We ran r²SCAN on BaV2O6 (No. 227) and found that its D_calc is 4.79 g/cm3, its E_hull (compound itself excluded from the hull) is 202 meV per atom and its atomisation energy per atom is 5.80 eV per atom.
When CuPO4 (No. 15) is calculated with vdW-DF3-opt2, the D_calc is 3.55 g/cm3 and the E_hull (compound itself excluded from the hull) is 34 meV per atom.
We ran r²SCAN on Co3Be7Si2 (No. 139) and found that its D_calc is 4.58 g/cm3, its E_hull (compound itself excluded from the hull) is 34 meV per atom, its atomisation energy per atom is 4.39 eV per atom and its density of states at the Fermi energy is 0.21 per eV per atom.
When Li2ScInBr6 (No. 4) is calculated with r2SCAN+rVV10, the D_calc is 3.94 g/cm3, the E_hull (compound itself excluded from the hull) is 40 meV per atom and the atomisation energy per atom is 3.48 eV per atom.
We ran r2SCAN+U on Mn4NI5 (No. 82) and found that its D_calc is 4.26 g/cm3 and its E_hull (compound itself excluded from the hull) is 105 meV per atom.
We ran r²SCAN on La2ReO5 (No. 87) and found that its D_calc is 7.49 g/cm3, its E_hull (compound itself excluded from the hull) is -48 meV per atom and its atomisation energy per atom is 6.77 eV per atom.
We ran r²SCAN on NiSi2P3 (No. 44) and found that its D_calc is 3.35 g/cm3, its E_hull (compound itself excluded from the hull) is 3 meV per atom, its atomisation energy per atom is 4.34 eV per atom and its density of states at the Fermi energy is 0.21 per eV per atom.
We ran r²SCAN on TlSe-type TlInTe2 and found that its D_calc is 6.99 g/cm3 and its E_hull (compound itself excluded from the hull) is -76 meV per atom.
We ran r²SCAN on ZrIrP (P63mc) and found that its D_calc is 10.34 g/cm3, its E_hull (compound itself excluded from the hull) is 122 meV per atom, its atomisation energy per atom is 6.54 eV per atom and its density of states at the Fermi energy is 0.41 per eV per atom.
When CaScSiB7 (Pmc21) is calculated with r²SCAN, the D_calc is 2.85 g/cm3, the atomisation energy per atom is 5.86 eV per atom and the density of states at the Fermi energy is 0.102 per eV per atom.
We ran r²SCAN on ReOCl3 (No. 12) and found that its D_calc is 4.44 g/cm3, its E_hull (compound itself excluded from the hull) is -15 meV per atom, its atomisation energy per atom is 3.96 eV per atom and its density of states at the Fermi energy is 0.10 per eV per atom.
We ran r²SCAN on CaIr4Ga4 (No. 44) and found that its D_calc is 12.10 g/cm3, its E_hull (compound itself excluded from the hull) is 181 meV per atom, its atomisation energy per atom is 5.06 eV per atom and its density of states at the Fermi energy is 0.41 per eV per atom.
When FeSbO2F4 (No. 9) is calculated with r2SCAN+U, the D_calc is 3.38 g/cm3 and the E_hull (compound itself excluded from the hull) is 47 meV per atom.
When ilmenite-type NiMnO3 (No. 148) is calculated with r²SCAN, the D_calc is 5.77 g/cm3 and the atomisation energy per atom is 5.03 eV per atom.
When Na3ScO2(N3)2 (No. 166) is calculated with r²SCAN, the D_calc is 2.59 g/cm3, the E_hull (compound itself excluded from the hull) is 40 meV per atom and the atomisation energy per atom is 4.56 eV per atom.
We ran r²SCAN on YAH (YAlO3) and found that its D_calc is 4.63 g/cm3, its E_hull (compound itself excluded from the hull) is 113 meV per atom and its atomisation energy per atom is 6.77 eV per atom. In experiments on YAlO3 (perovskite, Pnma), the density is 5.37 g/cm³ (single crystal).